DFT results

formula  symmetry  case  functional  remark  result
ZrO2  #29  point defect Na_i  r²SCAN  -  nearest-neighbour Na–O distance, charge state 0 2.02 Å
HfZrO4  P-1  interstitial Na, an ordered alloy  DD-RSH-CAM  this charge state isn't settled  nearest-neighbour Na–O distance, charge state -1 2.06 Å